Computed values

With MACE-MPA-0 (machine-learned potential), we obtain for trigonal Pb2SeTe (P3m1) (in the unit cell of Hg2SeTe) a wavenumber of the lowest-lying optical phonon at the Brillouin zone centre (negative if imaginary) of 27.59 1/cm.
With PET-OMat-S (machine-learned potential), we obtain for rhombohedral BiCo2SbZr2 (R3m) a wavenumber of the lowest-lying optical phonon at the Brillouin zone centre (negative if imaginary) of 111.4 1/cm.
Calculations on cubic Si2Ti (Fm-3m) with r2SCAN yield a wavenumber of the lowest-lying optical phonon at the Brillouin zone centre (negative if imaginary) of 214.7 1/cm.
With PBE, we obtain for beta-NiZn (Pm-3m) (-3.6% strain applied along the [001] axis) a wavenumber of the lowest-lying optical phonon at the Brillouin zone centre (negative if imaginary) of 228.5 1/cm.
Calculations on orthorhombic Al7Cu4Ir (Pmmm) with MACE-MPA-0 (machine-learned potential) yield a wavenumber of the lowest-lying optical phonon at the Brillouin zone centre (negative if imaginary) of -82.88 1/cm.
With PET-OMat-S (machine-learned potential), we obtain for α-cristobalite GeO2 (P41212) a wavenumber of the lowest-lying optical phonon at the Brillouin zone centre (negative if imaginary) of 57.01 1/cm.
Calculations on ferroelectric NNaO2 (under +4.5% shear between [001] and [100]) with PET-MAD-S 1.6 (machine-learned potential) yield a wavenumber of the lowest-lying optical phonon at the Brillouin zone centre (negative if imaginary) of 123.4 1/cm.
Calculations on Heusler GeMnRu2 with PET-OMat-S (machine-learned potential) (remark: not the ground state) yield a wavenumber of the lowest-lying optical phonon at the Brillouin zone centre (negative if imaginary) of 188.0 1/cm.
With MACE-MPA-0 (machine-learned potential), we obtain for monoclinic LaO7ScSi2 (C2) (in the unit cell of LuScSi2O7) a wavenumber of the lowest-lying optical phonon at the Brillouin zone centre (negative if imaginary) of 61.63 1/cm.
With PBE, we obtain for an ultrathin sheet of GeS (uniaxial strain of -1.5% parallel to the shortest primitive vector) a wavenumber of the lowest-lying optical phonon at the Brillouin zone centre (negative if imaginary) of 90.51 1/cm.
Calculations on rhombohedral Mg6S7Zn (R-3m) with SevenNet-0 (machine-learned potential) yield a wavenumber of the lowest-lying optical phonon at the Brillouin zone centre (negative if imaginary) of 48.22 1/cm.
With SevenNet-0 (machine-learned potential), we obtain for hexagonal CVZr2 (P63/mmc) a wavenumber of the lowest-lying optical phonon at the Brillouin zone centre (negative if imaginary) of 31.80 1/cm.
With PET-OMAD-S (machine-learned potential), we obtain for monoclinic C4MoNbTa2 (Cm) a wavenumber of the lowest-lying optical phonon at the Brillouin zone centre (negative if imaginary) of 99.88 1/cm.
Calculations on orthorhombic Al2InN3 (Immm) (in the unit cell of Sc2InN3) with PBE yield a wavenumber of the lowest-lying optical phonon at the Brillouin zone centre (negative if imaginary) of -289.1 1/cm.
With PBE, we obtain for Lu (P63/mmc) (-1.5% uniaxial strain along [0001]) a wavenumber of the lowest-lying optical phonon at the Brillouin zone centre (negative if imaginary) of 71.66 1/cm.
Calculations on tetragonal Ag2Cu4Ni (I4mm) with EAM (force field) (remark: doubtful: it relaxed to a cell whose proportions differ from the given one's by over 8%) yield a wavenumber of the lowest-lying optical phonon at the Brillouin zone centre (negative if imaginary) of 63.27 1/cm.
With SevenNet-l3i5 (machine-learned potential), we obtain for monoclinic NiO6SbV (Cc) (remark: not the ground state) a wavenumber of the lowest-lying optical phonon at the Brillouin zone centre (negative if imaginary) of 65.53 1/cm.
With r2SCAN, we obtain for rhombohedral AlBN2 (R3m) ((0001)-plane biaxial strain: -1%) a wavenumber of the lowest-lying optical phonon at the Brillouin zone centre (negative if imaginary) of 317.3 1/cm.
Calculations on cubic BiCdLi (F-43m) with PET-OMat-S (machine-learned potential) yield a wavenumber of the lowest-lying optical phonon at the Brillouin zone centre (negative if imaginary) of 104.6 1/cm.
Calculations on tetragonal GeSn3 (P-4m2) ((001)-plane biaxial strain: -2.4%) with PET-OMAD-S (machine-learned potential) yield a wavenumber of the lowest-lying optical phonon at the Brillouin zone centre (negative if imaginary) of 36.61 1/cm.
With GFN1-xTB (tight binding), we obtain for W6ZnSiSe6 (P-6) a wavenumber of the lowest-lying optical phonon at the Brillouin zone centre (negative if imaginary) of -248.5 1/cm.
Calculations on orthorhombic Al3AsSb2 (Imm2) ((001)-plane biaxial strain: +0.8%) with LDA yield a wavenumber of the lowest-lying optical phonon at the Brillouin zone centre (negative if imaginary) of 64.63 1/cm.
With RPBE, we obtain for tetragonal C2NbSi (P-4m2) a wavenumber of the lowest-lying optical phonon at the Brillouin zone centre (negative if imaginary) of 196.4 1/cm.
Calculations on Sc3TaO7 (C2221) with MACE-MPA-0 (machine-learned potential) yield a wavenumber of the lowest-lying optical phonon at the Brillouin zone centre (negative if imaginary) of -87.00 1/cm.